Task: estimate the harmonic transition-state theory on rev-vdW-DF2 result for the reaction Si2Cl6* → 2 SiCl3* on Si-terminated IrSi(011) (axes b < a < c) precovered with 19.1 Ir per nm² (1.57 nm² cell) (remark: this method missed its lab check on clean surfaces' barriers; DFT didn't follow the whole path; the saddle is mainly another motion than the bond's breaking; may be too fast, as any rise to the separated fragments isn't counted).
Answer: log10 of the reaction probability per collision from the gas (300 °C) -3.5

Q: What does RPBE give for a single adatom of W on Cu(100) with one quarter of its top-layer sites taken by Ag (remark: the same calculation in r2SCAN+rVV10 missed its lab check on metal adatoms; the adatom is metastable, as it's lower once it enters or rearranges the surface; the added element's arrangement is assumed)?
A: The adsorption energy from the free atom (negative if bound) is -2.715 eV.

Task: estimate the HSE06 result for the Hf_Al–Hf_Al complex in w-AlN (charge 0, spin 1, about Cs symmetry, nucleus: Al with 4 N at 1.88 to 1.91 Å, 3.04 Å from the atom with the most spin) (remark: the ground state is unsure).
Answer: quadrupole coupling eQVzz/h of ²⁷Al 2.95 MHz, field-gradient asymmetry η 0.19, net spin on the atom (in its Voronoi cell) 0.086 electrons, net s spin on the atom (in its PAW sphere) 0.001 electrons, net p spin on the atom (in its PAW sphere) 0.006 electrons and net d spin on the atom (in its PAW sphere) 0.009 electrons

Q: What does HSE06 on r2SCAN+rVV10 geometries give for t-ZrO2:La (P42/nmc) with 6.25% La on the cation sublattice and 1.56% charge-compensating V_O on the O sublattice (clamped to the polar phase's (111) plane at -1% biaxial strain, in its own lowest orientation, one quasi-random Zr30La2O63 cell) (remark: not checked against measurements)?
A: The highest filled level relative to the polar Pca21 film's (aligned at the anions) is -0.03 eV and the lowest empty level relative to the polar Pca21 film's (aligned at the anions) is 0.55 eV.

Task: estimate the LAK on r2SCAN geometries result for an In atom (with a share of the trapped electrons; neighbours O at 2.20, 2.21, 2.23 and 2.34 Å; nearest metal Ga at 2.82 Å; 4.95 Å from the defect) at an O vacancy holding one H (charge -1; as H on metal; the missing O was bonded to 2 In, 1 Ga and 1 Zn; nearest metals Zn at 2.0 Å, In at 2.2 Å, In at 2.3 Å, Ga at 2.5 Å and Ga at 3.3 Å) in amorphous In-Ga-Zn oxide (In:Ga:Zn = 4:1:1) (remark: such values missed their lab check, which had only other elements; a learned potential made the glass; it may ionize in a larger cell; metals trap two of the electrons, and in HSE06 such forms are almost never as stable as charge +1).
Answer: quadrupole coupling C_Q of ¹¹⁵In 181 MHz and field-gradient asymmetry η 0.72

Q: What does ωB97M-V/SMD//B3LYP-D4 with no outer waters give for the dication [Mo(C5H7O2)(H2O)4]²⁺ in water (octahedral, quartet, ligand bound by 2 carbonyl O; ligand, in any protonation state: acetylacetonate)?
A: The HOMO energy is -8.638 eV, the LUMO energy (may be a diffuse state) is -0.282 eV, the continuum solvation energy is -839.0 kJ/mol and the dipole moment (about the center of mass) is 8.03 D.

Task: estimate the optB88-vdW//rev-vdW-DF2 result for the reaction Ti(CH2)(CH3)Cp2* → Ti(CH3)Cp2* + CH2* on N/Ti-terminated TiN(100) (remark: this method puts whole depositions too far uphill).
Answer: reaction energy (each species adsorbed separately) 0.23 eV

Task: estimate the r2SCAN result for the nitrogen vacancy with an added hydrogen atom near the interface of Si3N4 deposited on the polar faces of Al0.25Ga0.75N (1.2 Å into the amorphous Si3N4 from interface 1, the metal face, (0001), of Al0.25Ga0.75N against Si3N4) (remark: one site in one model; a metastable level in HSE06; the passivant doesn't stay bonded at the defect; its depth differs with its charge; the same calculation in HSE06 missed its lab check).
Answer: transition level above valence band of Al0.25Ga0.75N (+2/+1) 1.83 eV

Task: estimate the r2SCAN result for the N-terminated rock-salt TaN(111) / CsCl-type NiAl(110) junction (listed from the bottom up, matched at 11:8 surface cells, strained by up to 1.8%, each crystal's close-packed rows turned from the last one's by 8°) (remark: this method missed its lab check; an idealized interface; a layer is distorted or partly rebuilt; counted to the lower form of the bare face).
Answer: work of adhesion (between the lower TaN and the upper NiAl) 1.29 J/m²

Task: estimate the HSE06 at r2SCAN's lattice result for Cl on Te's site next to a vacancy of Zn in ZnTe in F-43m (charge -1, C3v symmetry).
Answer: mean distance from Cl to 3 Zn neighbours (for the defect's Cl, 64-site cell, one k-point) 2.562 Å

Task: estimate the r2SCAN+rVV10 result for Hf0.5Zr0.5O2 in the tetragonal P42/nmc structure with Al replacing 6.25% of the cations and F replacing 3.12% of the anions (stress-free, one quasi-random Hf15Zr15Al2O62F2 cell) (remark: this method missed its lab check).
Answer: energy relative to the polar Pca21 phase 22.9 meV per formula unit

Task: estimate the r2SCAN result for an O vacancy with added 2 H near the interface of SiO2 on the polar faces of 4H-SiC (5.0 Å into the amorphous SiO2 from interface 1, the Si face, (0001), of 4H-SiC against SiO2) (remark: one site in one model; one charge is only metastable; the passivant doesn't stay bonded at the defect; the same calculation in HSE06 missed its lab check).
Answer: transition level above valence band of 4H-SiC (+4/+3) -0.66 eV, transition level above valence band of 4H-SiC (+4/+2) -1.84 eV, transition level above valence band of 4H-SiC (+3/+2) -3.02 eV, transition level above valence band of 4H-SiC (+2/0) -0.55 eV and transition level above valence band of 4H-SiC (+1/0) -2.56 eV